Comparing methods with experiment: formation energy

### GdSb (Fm-3m)
| source | value | notes |
|---|---|---|
| r2SCAN+rVV10 | -1.355 eV/atom | calculated |
| r2SCAN | -1.351 eV/atom | calculated |
| experiment | -65.5 kcal/mol, or -1.42 eV/atom | formation enthalpy, NaCl type |
| experiment | -262 kJ/mol, or -1.36 eV/atom | formation enthalpy, 300 K |

### Co2Al9 (P21/c)
| source | value | notes |
|---|---|---|
| PBE | -0.33 eV/atom | calculated |
| SevenNet-0 (machine-learned potential) | -0.357 eV/atom | calculated |
| r2SCAN | -0.283 eV/atom | calculated |
| experiment | -330 kJ/mol, or -0.31 eV/atom | formation enthalpy |
| experiment | -79.2 kcal/mol, or -0.312 eV/atom | formation enthalpy, 298 K |

### orthorhombic Co2P
| source | value | notes |
|---|---|---|
| PBE | -0.521 eV/atom | calculated |
| PBEsol | -0.635 eV/atom | calculated |
| r2SCAN | -0.406 eV/atom | calculated |
| experiment | -45 kcal/mol, or -0.65 eV/atom | formation enthalpy, 298 K |
| experiment | -44.8 kcal/mol, or -0.648 eV/atom | formation enthalpy, 298 K |
| experiment | -46.9 kcal/mol, or -0.678 eV/atom | formation enthalpy, 298 K |
| experiment | -196 kJ/mol, or -0.677 eV/atom | formation enthalpy, 298 K |

### β-K2SO4-type Cs2SeO4 (Pnma)
| source | value | notes |
|---|---|---|
| r2SCAN | -1.561 eV/atom | calculated |
| r2SCAN+rVV10 | -1.62 eV/atom | calculated |
| experiment | -1136 kJ/mol, or -1.682 eV/atom | formation enthalpy, orthorhombic |
| experiment | -272.34 kcal/mol, or -1.6871 eV/atom | formation enthalpy, 298 K |